Sn2Sb2Se5 (P-3m1) by r²SCAN+rVV10 → density ρ 5.96 g cm⁻³, formation energy with respect to competing phases 29 meV atom⁻¹, cohesive energy (E_coh) 3.22 eV atom⁻¹
Ba2NiScPO3 (P4/nmm) by r²SCAN → mean atomic volume 17.2 A^3/atom